DFT results

MgPd2PtO6 [No. 65], 600 K | DFT-r2SCAN | a-axis phonon thermal conductivity κph 12 W m⁻¹ K⁻¹ | b-axis lattice thermal conductivity 9.2 W m⁻¹ K⁻¹ | phonon thermal conductivity parallel to c 12 W m⁻¹ K⁻¹
K2B2Se7 [C2/c], at 300 K | r2SCAN+rVV10 | phonon thermal conductivity 0.91 W m⁻¹ K⁻¹ | κL (isotopically pure) 0.93 W m⁻¹ K⁻¹ | phonon thermal conductivity for a grain size of 100 nm 0.73 W m⁻¹ K⁻¹ | thermal diffusivity due to phonons 0.65 mm²/s | volumetric heat capacity at constant volume 1.41 MJ/(m³ K) | specific-heat-weighted anharmonic phonon linewidth in percent of frequency 2.6
CuPt-type In0.5Ga0.5As, 300 K | r2SCAN+rVV10 | phonon thermal conductivity 20 W m⁻¹ K⁻¹ | κL (isotopically pure) 20 W m⁻¹ K⁻¹ | phonon thermal conductivity for a grain size of 100 nm 8.5 W m⁻¹ K⁻¹ | thermal diffusivity due to phonons 13 mm²/s | volumetric heat capacity at constant volume 1.54 MJ/(m³ K) | specific-heat-weighted anharmonic phonon linewidth in percent of frequency 0.79; vs observed: In0.5Ga0.5As (alloy, F-43m): thermal conductivity 0.05 W/(cm K), or 5 W/(m K) (polycrystal, lattice part, minimum of the alloy series)
Ca2InTaO6 [P21/c], at 300 K | DFT-r2SCAN | phonon thermal conductivity 5.0 W m⁻¹ K⁻¹ | κL (isotopically pure) 5.0 W m⁻¹ K⁻¹ | phonon thermal conductivity for a grain size of 100 nm 3.6 W m⁻¹ K⁻¹ | thermal diffusivity due to phonons 1.9 mm²/s | volumetric heat capacity at constant volume 2.64 MJ/(m³ K) | specific-heat-weighted anharmonic phonon linewidth in percent of frequency 2.4
FePS [No. 14], 300 K | DFT-r2SCAN | phonon thermal conductivity 64 W m⁻¹ K⁻¹ | κL (isotopically pure) 68 W m⁻¹ K⁻¹ | phonon thermal conductivity for a grain size of 100 nm 34 W m⁻¹ K⁻¹ | thermal diffusivity due to phonons 25 mm²/s | volumetric heat capacity at constant volume 2.56 MJ/(m³ K) | specific-heat-weighted anharmonic phonon linewidth in percent of frequency 0.13
FeVSbO6 [No. 102], 300 K | r2SCAN+U | phonon thermal conductivity 14 W m⁻¹ K⁻¹ | κL (isotopically pure) 14 W m⁻¹ K⁻¹ | phonon thermal conductivity for a grain size of 100 nm 8.5 W m⁻¹ K⁻¹ | thermal diffusivity due to phonons 4.8 mm²/s | volumetric heat capacity at constant volume 2.85 MJ/(m³ K) | specific-heat-weighted anharmonic phonon linewidth in percent of frequency 1.5
ErNbO4 [C2/c], at 300 K | DFT-r2SCAN | a-axis phonon thermal conductivity κph 5.6 W m⁻¹ K⁻¹ | b-axis lattice thermal conductivity 4.2 W m⁻¹ K⁻¹ | phonon thermal conductivity parallel to c 5.4 W m⁻¹ K⁻¹
LaTeF [No. 194], 600 K | DFT-r2SCAN | a-axis phonon thermal conductivity κph 2.0 W m⁻¹ K⁻¹ | b-axis lattice thermal conductivity 2.0 W m⁻¹ K⁻¹ | phonon thermal conductivity parallel to c 2.4 W m⁻¹ K⁻¹
CuCrSbO6 [No. 102], 300 K | r2SCAN+U | phonon thermal conductivity 14 W m⁻¹ K⁻¹ | κL (isotopically pure) 14 W m⁻¹ K⁻¹ | phonon thermal conductivity for a grain size of 100 nm 8.9 W m⁻¹ K⁻¹ | thermal diffusivity due to phonons 4.8 mm²/s | volumetric heat capacity at constant volume 2.97 MJ/(m³ K) | specific-heat-weighted anharmonic phonon linewidth in percent of frequency 1.3
wollastonite (CaSiO3) [No. 2], 600 K | DFT-r2SCAN | phonon thermal conductivity 2.7 W m⁻¹ K⁻¹ | κL (isotopically pure) 2.7 W m⁻¹ K⁻¹ | phonon thermal conductivity for a grain size of 100 nm 2.3 W m⁻¹ K⁻¹ | thermal diffusivity due to phonons 0.98 mm²/s | volumetric heat capacity at constant volume 2.75 MJ/(m³ K) | specific-heat-weighted anharmonic phonon linewidth in percent of frequency 4.4
Pb2Ge(SeO3)4 [No. 14], 300 K | DFT-r2SCAN | phonon thermal conductivity 1.5 W m⁻¹ K⁻¹ | κL (isotopically pure) 1.5 W m⁻¹ K⁻¹ | phonon thermal conductivity for a grain size of 100 nm 1.2 W m⁻¹ K⁻¹ | thermal diffusivity due to phonons 0.69 mm²/s | volumetric heat capacity at constant volume 2.17 MJ/(m³ K) | specific-heat-weighted anharmonic phonon linewidth in percent of frequency 2.5
θ-AlF3, 300 K | DFT-r2SCAN | a-axis phonon thermal conductivity κph 4.6 W m⁻¹ K⁻¹ | b-axis lattice thermal conductivity 4.6 W m⁻¹ K⁻¹ | phonon thermal conductivity parallel to c 4.5 W m⁻¹ K⁻¹; vs observed: AlF3 (phase not stated): thermal conductivity 0.31 W/(m K) (cross-plane, 0.194-0.544 um film on sapphire)
Cu3TaTeSe2S [No. 8], 300 K | DFT-r2SCAN | phonon thermal conductivity 4.4 W m⁻¹ K⁻¹ | κL (isotopically pure) 4.4 W m⁻¹ K⁻¹ | phonon thermal conductivity for a grain size of 100 nm 2.4 W m⁻¹ K⁻¹ | thermal diffusivity due to phonons 2.6 mm²/s | volumetric heat capacity at constant volume 1.69 MJ/(m³ K) | specific-heat-weighted anharmonic phonon linewidth in percent of frequency 2.0
ordered Ga0.875Al0.125P [No. 216], 600 K | DFT-r2SCAN | phonon thermal conductivity 27 W m⁻¹ K⁻¹ | κL (isotopically pure) 28 W m⁻¹ K⁻¹ | phonon thermal conductivity for a grain size of 100 nm 8.7 W m⁻¹ K⁻¹ | thermal diffusivity due to phonons 14 mm²/s | volumetric heat capacity at constant volume 1.96 MJ/(m³ K) | specific-heat-weighted anharmonic phonon linewidth in percent of frequency 1.4
GeS [No. 11], 300 K | r2SCAN+rVV10 | phonon thermal conductivity 4.4 W m⁻¹ K⁻¹ | κL (isotopically pure) 4.4 W m⁻¹ K⁻¹ | phonon thermal conductivity for a grain size of 100 nm 3.2 W m⁻¹ K⁻¹ | thermal diffusivity due to phonons 2.5 mm²/s | volumetric heat capacity at constant volume 1.78 MJ/(m³ K) | specific-heat-weighted anharmonic phonon linewidth in percent of frequency 3.0; vs observed: GeS (Pnma): thermal conductivity 2 W/(m K) (single crystal, 298 K, approximate)
Ca2Hf7O16 [R-3], at 300 K | DFT-r2SCAN | a-axis phonon thermal conductivity κph 4.7 W m⁻¹ K⁻¹ | b-axis lattice thermal conductivity 4.7 W m⁻¹ K⁻¹ | phonon thermal conductivity parallel to c 4.5 W m⁻¹ K⁻¹
PdGaCrO6 [No. 102], 600 K | DFT-r2SCAN | a-axis phonon thermal conductivity κph 7.1 W m⁻¹ K⁻¹ | b-axis lattice thermal conductivity 7.1 W m⁻¹ K⁻¹ | phonon thermal conductivity parallel to c 9.3 W m⁻¹ K⁻¹
K2SrCeSe4 [No. 10], 600 K | r2SCAN+rVV10 | a-axis phonon thermal conductivity κph 1.7 W m⁻¹ K⁻¹ | b-axis lattice thermal conductivity 2.1 W m⁻¹ K⁻¹ | phonon thermal conductivity parallel to c 1.0 W m⁻¹ K⁻¹
CsCdAuS2 [Cmme], at 300 K | r2SCAN+rVV10 | phonon thermal conductivity 0.78 W m⁻¹ K⁻¹ | κL (isotopically pure) 0.78 W m⁻¹ K⁻¹ | phonon thermal conductivity for a grain size of 100 nm 0.68 W m⁻¹ K⁻¹ | thermal diffusivity due to phonons 0.55 mm²/s | volumetric heat capacity at constant volume 1.42 MJ/(m³ K) | specific-heat-weighted anharmonic phonon linewidth in percent of frequency 4.2
InAlSe3 [No. 36], 300 K | r2SCAN+rVV10 | a-axis phonon thermal conductivity κph 4.1 W m⁻¹ K⁻¹ | b-axis lattice thermal conductivity 0.87 W m⁻¹ K⁻¹ | phonon thermal conductivity parallel to c 3.8 W m⁻¹ K⁻¹
La4N2S3 [No. 15], 600 K | DFT-r2SCAN | a-axis phonon thermal conductivity κph 0.96 W m⁻¹ K⁻¹ | b-axis lattice thermal conductivity 1.1 W m⁻¹ K⁻¹ | phonon thermal conductivity parallel to c 1.0 W m⁻¹ K⁻¹
V2O3(SeO4)2 [C2/c], at 600 K | DFT-r2SCAN | phonon thermal conductivity 1.6 W m⁻¹ K⁻¹ | κL (isotopically pure) 1.6 W m⁻¹ K⁻¹ | phonon thermal conductivity for a grain size of 100 nm 1.5 W m⁻¹ K⁻¹ | thermal diffusivity due to phonons 0.58 mm²/s | volumetric heat capacity at constant volume 2.84 MJ/(m³ K) | specific-heat-weighted anharmonic phonon linewidth in percent of frequency 5.1
RbMnP [No. 129], 600 K | r2SCAN+rVV10 | a-axis phonon thermal conductivity κph 3.6 W m⁻¹ K⁻¹ | b-axis lattice thermal conductivity 3.6 W m⁻¹ K⁻¹ | phonon thermal conductivity parallel to c 0.83 W m⁻¹ K⁻¹
Ba2ZrTiN4 [No. 99], 600 K | DFT-r2SCAN | phonon thermal conductivity 3.1 W m⁻¹ K⁻¹ | κL (isotopically pure) 3.1 W m⁻¹ K⁻¹ | phonon thermal conductivity for a grain size of 100 nm 2.4 W m⁻¹ K⁻¹ | thermal diffusivity due to phonons 1.4 mm²/s | volumetric heat capacity at constant volume 2.28 MJ/(m³ K) | specific-heat-weighted anharmonic phonon linewidth in percent of frequency 4.2